| Compound | Symmetry | Case | Theory | Volume per atom [A^3/atom] |
|---|---|---|---|---|
| Cd2Zn2TeSe2S | R3m | 2 + 2 superlattice | DFT (PBEsol) | 25.9 |
| PdPtGeSi | Pmn21, orthorhombic | (2+2) SL | DFT (PBE) | 16.0 |
| AlGaB2P4 | P3m1, trigonal | (1+1) SL | DFT (PBEsol) | 15.7 |
| AlInB4P4As2 | P-4m2, tetragonal | (2+2) SL | SevenNet-0 (machine-learned potential) | 15.6 |